* CoNiSi (Pnma), (010)-oriented surface, d_slab = 3.6 Å: PBE mean density of states in a window of roughly ±0.2 eV centred on E_F 1.431 states/eV per atom
* Rb2SbCl6, (111) film, about 12 Å thick, with K for the outermost Rb: PBEsol mean density of states in a window of roughly ±0.2 eV centred on E_F 0.373 states/eV per atom
* Ta (Im-3m), (110) surface, 21.1 Å film: PBEsol mean density of states in a window of roughly ±0.2 eV centred on E_F 1.331 states/eV per atom
* AuInSn2 (P4/mmm), (110)-oriented surface, d_slab = 7.3 Å: PBE (remark: doubtful) mean density of states in a window of roughly ±0.2 eV centred on E_F 0.510 states/eV per atom
* Hf2ZrWC4 (C2/m), (010)-oriented surface, d_slab = 8.0 Å: PBEsol mean density of states in a window of roughly ±0.2 eV centred on E_F 0.312 states/eV per atom
* FeRh2Ni (P-6m2), (11-20) surface, 7.8 Å film: PBEsol (remark: doubtful) mean density of states in a window of roughly ±0.2 eV centred on E_F 1.961 states/eV per atom
* HfTaNbC3 (I4mm), (110)-oriented surface, d_slab = 9.1 Å: PW91 mean density of states in a window of roughly ±0.2 eV centred on E_F 0.241 states/eV per atom
* Fe2Co5, (100) film, about 8 Å thick ({310} on the underlying cubic axes), with Ti for the outermost Fe: PBE (remark: doubtful) mean density of states in a window of roughly ±0.2 eV centred on E_F 1.219 states/eV per atom, electron spin polarization in an energy window around E_F -63.37 %, max. atomic spin moment m_s 2.429 Bohr magnetons